Calculated properties

We ran r2SCAN+rVV10 on a surface Al atom (bonded to F and 3 O; 1.6 Å below the adsorbate-free surface's top heavy atom) beside intact adsorbed HBr on amorphous Al2O3 surface at a coverage of 7.2 F atoms per nm² (θ = 0.90 nm⁻²) (remark: one small patch, and a learned potential made the glass; the surface is metastable, as it has a lower form; a bond of the surface opens) and found that its r(Al-F) is 1.65 Å, its smallest bonded Al–O distance is 1.76 Å and its largest bond length d(Al–O) is 1.86 Å.